First-principles data

crystal & symmetry & case & functional & result \\
\hline
Ba2YAg3Bi4 & P-4m2 & neutral Y-on-Ba antisite, 30-atom cell & DFT-r2SCAN & average DOS within approximately ±0.4 eV of the Fermi level 0.407 states/eV per atom \\
MnCo4In & F-43m & neutral In vacancy, 24-atom cell & vdW-DF-cx & average DOS within approximately ±0.4 eV of the Fermi level 1.196 states/eV per atom; spin polarisation near the Fermi level -58.02 %; largest atomic spin magnetic moment 3.453 μ_B \\